First-principles data

r²SCAN predicts that Mn2FeN3 (space group P-3m1) has a volume per atom of 11 Å³ per atom.
r2SCAN+U gives NiMnAl4O9 (space group Cc) a volume per atom of 9 Å³ per atom.
r²SCAN gives Ca2Ta4C5 (space group P-3m1) a volume per atom of 14 Å³ per atom.
r²SCAN predicts that Mn2Ga9 (space group P21/c) has a volume per atom of 17 Å³ per atom.
GGA-PBEsol predicts that Sc17Zr18Re (space group C2) has a volume per atom of 22 Å³ per atom.
r²SCAN gives LaBiO3 (space group R-3m) a volume per atom of 18 Å³ per atom.
r²SCAN gives SrMgTaN3 (space group Cmcm) a volume per atom of 14 Å³ per atom.
r²SCAN gives W8ReAl2Si6 (space group I4mm) a volume per atom of 14 Å³ per atom.